1. non-crystalline InGaZnO4 formed by cooling at 270 kelvin per picosecond, O atom (bonded to 1 In and 3 Zn; 3.32 Å from the defect) at an O vacancy holding one H (charge -1; as H on metal; the missing O was bonded to 1 In, 1 Ga and 2 Zn; nearest metals Zn at 1.8 Å, In at 2.0 Å, Ga at 2.2 Å, Zn at 2.3 Å and In at 3.4 Å): LAK on r2SCAN geometries (remark: such values missed their lab check; a learned potential made the glass; it may ionize in a larger cell; metals trap two of the electrons, and in HSE06 such forms are almost never as stable as charge +1; includes a lasting rearrangement of the glass) C_Q(¹⁷O) 2.55 MHz